## 4H-SiC (space group P6₃mc) in which Mg replaces 2.78% of the Si atoms (1.3×10²¹ cm⁻³), neutral dopant in a periodic supercell, quasi-cubic site with 4 C neighbors, undoped r2SCAN lattice parameters, 3m site symmetry, without SOC
TASK on r2SCAN geometries results
remark: not checked against measurements; another form is close in energy, and other methods may prefer it; the valence band edge is ill-defined
calculated centroid of the second-lowest minority-spin impurity band in the band gap, measured from the valence band maximum: 0.62 eV
calculated E_bottom of the second-lowest minority-spin in-gap impurity band measured from the VBM: 0.44 eV
calculated upper band edge of the second-lowest minority-spin defect band in the gap, relative to the valence band top: 0.72 eV
fractional occupancy of the second-lowest impurity band in the band gap, minority spin: 0.0 %
percentage of the second-lowest minority-spin in-gap impurity band on Mg: 5 %
projected weight on the magnesium dopant's neighbours of the second-lowest minority-spin impurity band in the band gap: 46 %

## 3C-SiC crystal (F-43m) with 1.5×10²¹ beryllium atoms per cubic centimeter incorporated on 3.12% of its carbon sites, periodically repeated neutral impurity with -42m point symmetry, at the pure host's r2SCAN lattice constants, SOC not included
LAK on r2SCAN geometries results
remark: not checked against measurements; another form is close in energy, and other methods may prefer it; the valence band edge is ill-defined
calculated centroid of the second-lowest minority-spin impurity band in the band gap, measured from the valence band maximum: 1.68 eV
calculated E_bottom of the second-lowest minority-spin in-gap impurity band measured from the VBM: 1.39 eV
calculated upper band edge of the second-lowest minority-spin defect band in the gap, relative to the valence band top: 1.93 eV
fractional occupancy of the second-lowest impurity band in the band gap, minority spin: 0.0 %
percentage of the second-lowest minority-spin in-gap impurity band on Be: 26 %
projected weight on the beryllium dopant's neighbours of the second-lowest minority-spin impurity band in the band gap: 34 %